Computed values

Calculations on cubic Yb(111) grown on CrB-type TaB(010) with r²SCAN+rVV10 yield a minimum interfacial distance of 2.99 angstrom.